formula	case	theory	remark	ε_vert(0→-1) − E_V(Si) [eV]	Franck-Condon shift in the final state of the 0 → -1 charge transition [eV]	total mass-weighted displacement, 0/-1 [amu^½ Å]
N vacancy close to the Si(001)/Si3N4 interface	0.5 Å into Si from interface 2, 3-fold Si-coordinated site	hybrid DFT (HSE06)	one site in one model; the carrier is trapped on other atoms nearby; its rebonding leaves an atom further out short of a bond; not converged with the cell's size; this method missed its lab check	0.78	0.35	2.4